Calculated properties

ordered Ge0.5Si0.5C in R3m, neutral germanium-site vacancy, supercell of 28 atoms | DFT-PBEsol (remark: doubtful: the moment doesn't fit the electron count, so bands are partly filled on this k-mesh) | net magnetic moment of the simulation cell (spin only): 1.764 μB | largest on-site spin moment: 0.171 μB
ordered Cd0.5Zn0.5O in P-4m2, neutral zinc-site vacancy, supercell of 32 atoms | revPBE+D3(BJ) (remark: doubtful: the moment doesn't fit the electron count, so bands are partly filled on this k-mesh) | net magnetic moment of the simulation cell (spin only): 1.489 μB | largest on-site spin moment: 0.163 μB
Ta2O5 in Cmmm, nitrogen incorporated on the oxygen sublattice (site 3 of 3), N doping level: 10% | DFT-PBE | net magnetic moment of the simulation cell (spin only): 1 μB | largest on-site spin moment: 0.737 μB
FeNi in R-3m, neutral oxygen at an interstitial site, supercell of 32 atoms | DFT-PBEsol (remark: doubtful) | net magnetic moment of the simulation cell (spin only): 48.36 μB | largest on-site spin moment: 2.496 μB
TaCl2I2 in Immm, neutral iodine-site vacancy (site 2 of 2), supercell of 30 atoms | r2SCAN+D3(BJ) | net magnetic moment of the simulation cell (spin only): 1 μB | largest on-site spin moment: 0.238 μB
zeta-Nb2O5, tungsten incorporated on the niobium sublattice, substitution level 1/8 | DFT-PBE (remark: doubtful: the moment doesn't fit the electron count, so bands are partly filled on this k-mesh) | net magnetic moment of the simulation cell (spin only): 0.593 μB | largest on-site spin moment: 0.214 μB
Zr2GeSiO8 in P-4m2, neutral Zr vacancy, 24-atom cell | DFT-PBEsol | net magnetic moment of the simulation cell (spin only): 4 μB
HfSn2GeO8 in Imm2, bismuth incorporated on the tin sublattice (site 2 of 2), Bi doping level: 16.7% | DFT-PBE (remark: doubtful) | net magnetic moment of the simulation cell (spin only): 0.332 μB | largest on-site spin moment: 0.068 μB
Na2GeO3 in Cmc2_1, boron incorporated on the germanium sublattice, substitution level 1/6 | revPBE+D3(BJ) | net magnetic moment of the simulation cell (spin only): 1 μB | largest on-site spin moment: 0.391 μB
orthorhombic Cd2SnO4, neutral cadmium antisite on the tin site, supercell of 28 atoms | DFT (LDA) (remark: doubtful: a missing or small moment may come from starting with too little spin, or none) | net magnetic moment of the simulation cell (spin only): 0.000 μB | largest on-site spin moment: 0.000 μB
In2AlN3 in P3m1, neutral aluminum-site vacancy, supercell of 24 atoms | DFT-r2SCAN | net magnetic moment of the simulation cell (spin only): 3 μB | largest on-site spin moment: 0.579 μB
Sn3GeSi2N8 in C2, aluminum incorporated on the silicon sublattice, substitution level 1/4 | DFT-PBE (remark: doubtful) | net magnetic moment of the simulation cell (spin only): 0.447 μB | largest on-site spin moment: 0.105 μB